First-principles data

ZrIrNiSn (R3m), -1.2% uniaxial strain along [11-20] | GGA-PBEsol (remark: doubtful: the cells may differ in a second way, such as a distortion that only some of them made, so their differences needn't come from the stated change) | shortest Zr–neighbor distance in the first coordination shell: 2.629 Å
monoclinic HfZr3S3Se5 (#8) | r2SCAN+D3(BJ) | shortest Zr–neighbor distance in the first coordination shell: 2.556 Å | maximum first-shell bond length around zirconium: 2.695 Å
monoclinic ZrTa6C7 (#12) | r2SCAN meta-GGA | shortest Zr–neighbor distance in the first coordination shell: 2.292 Å | maximum first-shell bond length around zirconium: 2.299 Å
monoclinic ZrTiSe4 (#10) | r2SCAN+D3(BJ) | shortest Zr–neighbor distance in the first coordination shell: 2.667 Å | maximum first-shell bond length around zirconium: 2.668 Å
monoclinic Zr2HfPdSi4 (#6) | r2SCAN meta-GGA | shortest Zr–neighbor distance in the first coordination shell: 2.679 Å | maximum first-shell bond length around zirconium: 3.016 Å
monoclinic Zr3TiCo4Ge4 (#6) | r2SCAN meta-GGA | shortest Zr–neighbor distance in the first coordination shell: 2.693 Å | maximum first-shell bond length around zirconium: 3.476 Å
ZrPd2NiSi4 (Pm) | r2SCAN meta-GGA | shortest Zr–neighbor distance in the first coordination shell: 2.662 Å | maximum first-shell bond length around zirconium: 3.255 Å
HfZrTiTe6 (Cm) | r2SCAN+D3(BJ) | shortest Zr–neighbor distance in the first coordination shell: 2.868 Å | maximum first-shell bond length around zirconium: 2.909 Å
monoclinic ZrTi4Ir (#12) | r2SCAN meta-GGA | shortest Zr–neighbor distance in the first coordination shell: 2.791 Å | maximum first-shell bond length around zirconium: 3.213 Å
hexagonal zirconium ditelluride (#186), +3.6% strain along [11-20], no Poisson relaxation | r2SCAN+D3(BJ) (remark: doubtful: the cell may not be fully relaxed) | shortest Zr–neighbor distance in the first coordination shell: 2.903 Å | maximum first-shell bond length around zirconium: 2.932 Å
monoclinic HfMoZr4N6 (#6) | r2SCAN meta-GGA | shortest Zr–neighbor distance in the first coordination shell: 2.236 Å | maximum first-shell bond length around zirconium: 2.367 Å
monoclinic Zr2Sn3Se10 (#12) | r2SCAN+D3(BJ) | shortest Zr–neighbor distance in the first coordination shell: 2.642 Å | maximum first-shell bond length around zirconium: 2.779 Å